Computed values

amorphous La2O3, Ga on La's site, mean over sites by HSE06 (remark: this method missed its lab check; a learned potential made the glass) => vertical level above valence band (charge -1 to 0) 1.81 eV, vertical level below conduction band (charge -1 to 0) 2.95 eV, vertical level above valence band (charge -1 to -2) 4.38 eV, vertical level below conduction band (charge -1 to -2) 0.39 eV, vertical level above valence band (charge -2 to -1) 1.36 eV, vertical level below conduction band (charge -2 to -1) 3.41 eV
amorphous O0.6667Hf0.1667Si0.1667, substitutional Ir impurity at the Hf site, averaged over sites by HSE06 (remark: this method missed its lab check; a learned potential made the glass; only 3 of 6 sites gave a value) => vertical level above valence band (charge -1 to -2) 5.83 eV, vertical level below conduction band (charge -1 to -2) 0.12 eV
amorphous O0.5714In0.1429Ga0.1429Zn0.1429, substitutional Ni impurity at the Ga site, averaged over sites by HSE06 (remark: this method missed its lab check; a learned potential made the glass; often inside a band) => vertical level above valence band (charge 0 to -1) 2.89 eV, vertical level below conduction band (charge 0 to -1) -0.20 eV
amorphous Si3N4, interstitial Ti, mean over sites by HSE06 (remark: this method missed its lab check in oxides; a learned potential made the glass) => vertical level above valence band (charge +1 to 0) 3.22 eV, vertical level below conduction band (charge +1 to 0) 0.99 eV, vertical level above valence band (charge 0 to +1) 1.91 eV, vertical level below conduction band (charge 0 to +1) 2.25 eV
amorphous O0.6667Sn0.3333, substitutional C impurity at the O site, averaged over sites by HSE06 (remark: this method missed its lab check; a learned potential made the glass; only 3 of 6 sites gave a value) => vertical level above valence band (charge 0 to +1) 1.10 eV, vertical level below conduction band (charge 0 to +1) 1.18 eV
amorphous O0.6667Si0.3333, substitutional Cl impurity at the O site, averaged over sites by HSE06 (remark: this method missed its lab check; a learned potential made the glass; HSE06 spreads holes too much in silica; only 1 of 6 sites gave a value) => vertical level above valence band (charge +1 to 0) 7.32 eV, vertical level below conduction band (charge +1 to 0) 0.17 eV
amorphous Nb2O5, Ag on Nb's site, mean over sites by HSE06 (remark: this method missed its lab check; a learned potential made the glass; only 3 of 6 sites gave a value) => vertical level above valence band (charge -2 to -1) 1.02 eV, vertical level below conduction band (charge -2 to -1) 3.27 eV, vertical level above valence band (charge -2 to -3) 3.18 eV, vertical level below conduction band (charge -2 to -3) 1.15 eV
amorphous O0.6667Ge0.3333, substitutional Al impurity at the Ge site, averaged over sites by HSE06 (remark: this method missed its lab check; a learned potential made the glass) => vertical level above valence band (charge 0 to -1) 3.26 eV, vertical level below conduction band (charge 0 to -1) 1.96 eV, vertical level above valence band (charge -1 to 0) 0.48 eV, vertical level below conduction band (charge -1 to 0) 4.75 eV
amorphous O0.6667Zr0.1667Si0.1667, O self-interstitial, averaged over sites by HSE06 (remark: this method missed its lab check; a learned potential made the glass; only 2 of 6 sites gave a value) => vertical level above valence band (charge -2 to -1) 0.49 eV, vertical level below conduction band (charge -2 to -1) 5.18 eV
amorphous O0.6364La0.1818Si0.1818, Si on the O site, averaged over sites by HSE06 (remark: this method missed its lab check; a learned potential made the glass) => vertical level above valence band (charge +1 to +2) 1.79 eV, vertical level below conduction band (charge +1 to +2) 4.04 eV, vertical level above valence band (charge +1 to 0) 4.73 eV, vertical level below conduction band (charge +1 to 0) 1.11 eV, vertical level above valence band (charge 0 to +1) 2.31 eV, vertical level below conduction band (charge 0 to +1) 3.53 eV
amorphous O0.6Al0.4, substitutional Co impurity at the Al site, averaged over sites by HSE06 (remark: this method missed its lab check; a learned potential made the glass) => vertical level above valence band (charge -2 to -1) 3.80 eV, vertical level below conduction band (charge -2 to -1) 1.67 eV
amorphous O0.7143Ta0.2857, Mg at an interstitial site, averaged over sites by HSE06 (remark: this method missed its lab check; a learned potential made the glass; only 1 of 6 sites gave a value) => vertical level above valence band (charge +1 to +2) 3.47 eV, vertical level below conduction band (charge +1 to +2) 1.41 eV
amorphous Al0.5N0.5, electrons trapped by the film itself, averaged over sites by HSE06 (remark: this method missed its lab check in oxides; a learned potential made the glass) => vertical level above valence band (charge -1 to 0) 1.89 eV, vertical level below conduction band (charge -1 to 0) 1.62 eV, vertical level above valence band (charge -2 to -1) 1.86 eV, vertical level below conduction band (charge -2 to -1) 1.66 eV
amorphous In2O3, Ca on In's site, mean over sites by HSE06 (remark: this method missed its lab check; a learned potential made the glass; often inside a band) => vertical level above valence band (charge 0 to -1) 2.39 eV, vertical level below conduction band (charge 0 to -1) -0.23 eV
amorphous SrTiO3, Si on Ti's site, mean over sites by HSE06 (remark: this method missed its lab check; a learned potential made the glass) => vertical level above valence band (charge +1 to 0) 2.73 eV, vertical level below conduction band (charge +1 to 0) 2.12 eV
amorphous O0.6La0.2Al0.2, substitutional Ga impurity at the La site, averaged over sites by HSE06 (remark: this method missed its lab check; a learned potential made the glass; only 3 of 6 sites gave a value) => vertical level above valence band (charge +1 to 0) 2.40 eV, vertical level below conduction band (charge +1 to 0) 2.87 eV